TaNb6N7 (R-3) by PET-OMat-S (machine-learned potential) → minimum optical phonon frequency ω_min at the Γ point (imaginary modes negative) -66.90 cm-1
In3SbP2 (I-4m2) by PET-OMat-S (machine-learned potential) → minimum optical phonon frequency ω_min at the Γ point (imaginary modes negative) 45.12 cm-1
Sr2PbMnO6 (P-3m1) by CHGNet 0.3.0 (machine-learned potential) (remark: not the ground state) → minimum optical phonon frequency ω_min at the Γ point (imaginary modes negative) -94.42 cm-1
In2Al2NSb3 (R3m) by PET-OMAD-S (machine-learned potential) → minimum optical phonon frequency ω_min at the Γ point (imaginary modes negative) -157.8 cm-1
GdYBi2 (R-3m) by PET-OMat-S (machine-learned potential) → minimum optical phonon frequency ω_min at the Γ point (imaginary modes negative) 81.90 cm-1
TiTaMo2 (P4/mmm), lattice parameters set to TiTaRu2 values by DFT-PBE → minimum optical phonon frequency ω_min at the Γ point (imaginary modes negative) 134.7 cm-1
Li2ZnNbO4 (P-6m2) by PET-OMat-S (machine-learned potential) → minimum optical phonon frequency ω_min at the Γ point (imaginary modes negative) 55.80 cm-1
SrSi2 (P4132), -1.5% biaxial strain in the (111) plane by DFT-PBEsol → minimum optical phonon frequency ω_min at the Γ point (imaginary modes negative) 63.68 cm-1